Simulation summary

Within r2SCAN, Ni6Li13Ge5O21F3 [Cm] is found to have a largest atomic moment of 1.59 μB, a magnetisation of 0.00 T and a lead of parallel spins over the best other order of -84 meV per magnetic atom.
IrZn2 intermetallic [I4/mmm] was studied in r2SCAN, where its net magnetic moment equals 0.00 μB per atom.